Q: What does r2SCAN give for intermetallic Nb6AlSn (Pm-3, cubic)?
A: The cell volume per atom is 18.0 Å³ per atom.

Q: What does BEEF-vdW give for a Rb atom occupying a Fr lattice site in francium scandium selenide FrScSe2 (P63/mmc, hexagonal) (site fraction 1/8) (remark: doubtful: it includes the strain energy of another functional's geometry)?
A: The substitution energy E_sub is -0.22 eV.

Task: estimate the r2SCAN result for intermetallic MnFe6Co7 (P2/m, monoclinic) (remark: doubtful: it includes the strain energy of another functional's geometry).
Answer: formation enthalpy -0.10 eV/atom

Task: estimate the PBEsol result for a Co atom occupying a Zn lattice site in zinc telluride ZnTe (P6422, hexagonal) (site fraction 1/12).
Answer: substitution energy E_sub 1.59 eV

Q: What does optPBE-vdW give for a sheet of NiO2 (P63mc) (2 layers)?
A: The conduction band minimum below the vacuum level is 7.32 eV.

Task: estimate the r2SCAN result for a neutral missing Pd atom (site 3 of 4) in intermetallic Ta2Pd9Ga (P4/mmm, tetragonal) (24-atom cell, μi = μi(pure element)).
Answer: formation energy 2.19 eV

Task: estimate the r2SCAN+rVV10 result for the (010) surface of CaZnAs (C2/m) (4.2 Å film).
Answer: E_surf 0.84 J/m^2

Q: What does HISS give for the tantalum rhodium silicide TaRhSi (Pnma, orthorhombic) (remark: doubtful: the average over energy may be far from the value at the Fermi level itself, and can even change the other way)?
A: The electronic density of states near the Fermi level (within about 0.4 eV) is 0.166 states/eV per atom.

Q: What does PBEsol give for the (010) surface plane of chromium cobalt phosphide CrCoP (Pnma, orthorhombic) (slab thickness = 5.2 Å)?
A: The WF is 4.75 eV.

Q: What does r2SCAN+D4+SOC give for the (10-10) surface plane of intermetallic Au7Ag2 (P-31m, trigonal) (slab thickness = 8.6 Å) (remark: doubtful)?
A: The electronic density of states near the Fermi level (within about 0.2 eV) is 0.219 states/eV per atom.

Task: estimate the HSE06 result for the (110) surface plane of intermetallic Co3Ni2Al5 (P4/mmm, tetragonal) (slab thickness = 8.0 Å) (remark: doubtful: it includes the strain energy of another functional's geometry).
Answer: E_surf 2.21 J/m^2

Task: estimate the PBEsol result for a neutral Cd vacancy (site 5 of 5) in Cd5ZnS6 (Pm) (24-atom cell) (remark: doubtful: the moment doesn't fit the electron count, so bands are partly filled on this k-mesh).
Answer: M_tot per cell 0.593 μB and highest spin magnetic moment among all atomic sites 0.117 μB

Q: What does PET-MAD-S 1.6 (machine-learned potential) give for the (001) surface of Nb5Se4 (I4/m) (3.4 Å film)?
A: The E_surf is 1.44 J/m^2.

Task: estimate the PBEsol result for Ca2MgNi2 (C2/m).
Answer: cell parameter a 6.963 Å, lattice parameter b 8.710 Å and lattice constant c 4.160 Å

Q: What does TM give for the (110) surface plane of intermetallic Rh4Pt5Zn (P4/mmm, tetragonal) (slab thickness = 7.7 Å)?
A: The WF is 5.32 eV.

Q: What does MACE-MPA-0 (machine-learned potential) give for the (110) surface plane of iron tungsten silicide Fe5WSi4 (P4/mmm, tetragonal) (slab thickness = 7.7 Å)?
A: The E_surf is 1.99 J/m^2.